{"compound": "BN", "space_group": "F-43m", "system": "lattice N atom given an initial recoil energy, 184-atom simulation box at 0 K, individual trajectory at recoil energy 56.3 eV, 4 bonded B neighbours, impulse along [0.32 -0.48 1] at 26° to the direction towards one of them, N atom 4.4 Å forward along the recoil axis and 0.6 Å off it", "method": "r2SCAN molecular dynamics", "distance of the struck atom from its site (at 25.66 fs) [Å]": 3.16, "distance of the struck atom from its site (at 39.68 fs) [Å]": 3.43, "distance of the struck atom from its site (at 58.62 fs) [Å]": 3.12, "distance of the struck atom from its site (at 87.2 fs) [Å]": 2.70, "distance of the struck atom from its site (at 130.89 fs) [Å]": 3.14}